{"compound": "C–Cd pair (neutral atoms, isolated)", "system": "most stable electronic state found within the spin-unrestricted approach", "method": "scalar-relativistic CCSD(T)", "remark": "unlike r2SCAN's", "net unpaired electron count at an internuclear distance of 0.15 Å": 0.00}
{"compound": "an isolated pair of neutral Kr and Hf atoms", "system": "lowest electronic state found, spin-unrestricted", "method": "scalar-relativistic r2SCAN", "remark": "spin-contaminated, so the true ground state's may differ", "net unpaired electron count at an internuclear distance of 1.2 Å": 0.00, "net unpaired electron count at an internuclear distance of 1.3 Å": 0.00, "net unpaired electron count at an internuclear distance of 1.4 Å": 0.00, "net unpaired electron count at an internuclear distance of 1.5 Å": 0.00, "net unpaired electron count at an internuclear distance of 1.6 Å": 0.00, "net unpaired electron count at an internuclear distance of 1.8 Å": 2}
{"compound": "an isolated pair of neutral S and V atoms", "system": "lowest electronic state found, spin-unrestricted", "method": "scalar-relativistic MP2", "remark": "unlike r2SCAN's", "net unpaired electron count at an internuclear distance of 0.2 Å": 1, "net unpaired electron count at an internuclear distance of 0.8 Å": 1, "net unpaired electron count at an internuclear distance of 0.9 Å": 1, "net unpaired electron count at an internuclear distance of 1.3 Å": 1, "net unpaired electron count at an internuclear distance of 1.4 Å": 1}
{"compound": "Na–Sn pair (neutral atoms, isolated)", "system": "most stable electronic state found within the spin-unrestricted approach", "method": "scalar-relativistic Hartree-Fock", "remark": "unlike r2SCAN's", "net unpaired electron count at an internuclear distance of 0.9 Å": 3, "net unpaired electron count at an internuclear distance of 1 Å": 3}
{"compound": "Sb–W pair (neutral atoms, isolated)", "system": "most stable electronic state found within the spin-unrestricted approach", "method": "scalar-relativistic Hartree-Fock", "remark": "unlike r2SCAN's", "net unpaired electron count at an internuclear distance of 0.4 Å": 3, "net unpaired electron count at an internuclear distance of 1.4 Å": 5, "net unpaired electron count at an internuclear distance of 1.5 Å": 5, "net unpaired electron count at an internuclear distance of 1.6 Å": 5}
{"compound": "isolated neutral Al–Al diatomic system", "system": "most stable electronic state found within the spin-unrestricted approach", "method": "scalar-relativistic ωB97M-V", "remark": "unlike r2SCAN's", "net unpaired electron count at an internuclear distance of 0.15 Å": 0.00, "net unpaired electron count at an internuclear distance of 0.7 Å": 0.00}
{"compound": "an isolated pair of neutral Sc and Bi atoms", "system": "lowest electronic state found, spin-unrestricted", "method": "scalar-relativistic r2SCAN", "net unpaired electron count at an internuclear distance of 1.3 Å": 2, "net unpaired electron count at an internuclear distance of 1.4 Å": 2, "net unpaired electron count at an internuclear distance of 1.5 Å": 2, "net unpaired electron count at an internuclear distance of 1.6 Å": 2, "net unpaired electron count at an internuclear distance of 2 Å": 0.00, "net unpaired electron count at an internuclear distance of 2.2 Å": 0.00}
{"compound": "Sr–I pair (neutral atoms, isolated)", "system": "most stable electronic state found within the spin-unrestricted approach", "method": "scalar-relativistic r2SCAN", "net unpaired electron count at an internuclear distance of 2.6 Å": 1}
{"compound": "Mg–Ni pair (neutral atoms, isolated)", "system": "most stable electronic state found within the spin-unrestricted approach", "method": "scalar-relativistic LDA", "remark": "unlike r2SCAN's", "net unpaired electron count at an internuclear distance of 0.9 Å": 0.00, "net unpaired electron count at an internuclear distance of 1.8 Å": 0.00, "net unpaired electron count at an internuclear distance of 2 Å": 0.00, "net unpaired electron count at an internuclear distance of 2.2 Å": 0.00}
{"compound": "isolated neutral Zn–Zn diatomic system", "system": "most stable electronic state found within the spin-unrestricted approach", "method": "scalar-relativistic r2SCAN", "net unpaired electron count at an internuclear distance of 0.6 Å": 2, "net unpaired electron count at an internuclear distance of 0.7 Å": 0.00, "net unpaired electron count at an internuclear distance of 0.8 Å": 2, "net unpaired electron count at an internuclear distance of 0.9 Å": 2, "net unpaired electron count at an internuclear distance of 1.1 Å": 2, "net unpaired electron count at an internuclear distance of 1.2 Å": 2}
{"compound": "Li–Zr pair (neutral atoms, isolated)", "system": "most stable electronic state found within the spin-unrestricted approach", "method": "scalar-relativistic ωB97M-V", "remark": "unlike r2SCAN's", "net unpaired electron count at an internuclear distance of 0.3 Å": 1, "net unpaired electron count at an internuclear distance of 0.35 Å": 1, "net unpaired electron count at an internuclear distance of 1.6 Å": 1, "net unpaired electron count at an internuclear distance of 1.8 Å": 3, "net unpaired electron count at an internuclear distance of 2 Å": 3}
{"compound": "Si–Hf pair (neutral atoms, isolated)", "system": "most stable electronic state found within the spin-unrestricted approach", "method": "scalar-relativistic LDA", "remark": "unlike r2SCAN's", "net unpaired electron count at an internuclear distance of 0.5 Å": 2, "net unpaired electron count at an internuclear distance of 1.3 Å": 0.00, "net unpaired electron count at an internuclear distance of 1.6 Å": 0.00}